Task: estimate the optB88-vdW result for In2AsP (P-4m2).
Answer: bulk modulus 53 GPa